PBEsol+DMFT predicts that tetragonal Hf2MoSb (P4/mmm, tetragonal) has a calculated band gap Eg of 0.00 eV.
DFT-r2SCAN predicts that monoclinic CuGe2As3 (Cc, monoclinic) (lattice fixed to that of CuSn2As3) has a calculated band gap Eg of 0.00 eV.